Simulation summary

1. OH-covered a-SiO₂ with 4.1 OH sites per nm², reaction O-H* + O-Pd(acac)* → (O)2Pd* + Hacac (later ligand exchange; following O-H* + Pd(acac)2 → O-Pd(acac)* + Hacac; the grafted Pd is bonded to one O and one OH of the surface), periodic cell with a 1.45 nm² cross section: RPBE//r²SCAN+rVV10 (remark: r2SCAN+rVV10 missed its lab check on barriers; may be largely strain; one patch of a glass that a learned potential made; the path ends above the lowest product, and the step's own rise may be far lower) overall kinetic barrier (largest E_later − E_earlier over all pairs of states, counting desorption) 2.25 eV